First-principles data

At the HSE06 level, ordered Zn0.2Cd0.8S0.4Se0.6 (space group Imm2, no. 44) shows a computed smallest direct gap of 1.759 eV.
According to HSE06, Al4NP2As (space group P-4m2, no. 115) (in the Ga4NP2As lattice) has a computed smallest direct gap of 1.610 eV.
At the DD-PBE0 level, YHBrI (space group P63mc) (at 3 GPa) shows a computed smallest direct gap of 4.434 eV.
At the MN15 level, ordered Mg0.4Cd0.6S (space group R3m, no. 160) (+1.5% (0001) biaxial strain, out-of-plane dimension fixed) shows a computed smallest direct gap of 3.943 eV.
At the TPSSh level, AsTeS (space group C2/m, no. 12) shows a computed smallest direct gap of 1.192 eV.
At the HSE06 level, AgGa3As2Se2 (space group P-4m2, no. 115) shows a computed smallest direct gap of 0.988 eV.
According to HSE06, CsAlSe3 (space group Cc, no. 9) (-0.8% isotropic strain within the (001) plane) has a computed smallest direct gap of 2.917 eV.
At the GLLB-SC level, BeZnTe2 (space group P-4m2, no. 115) (uniaxial strain ε = +0.8% along [110]) shows a computed smallest direct gap of 2.984 eV.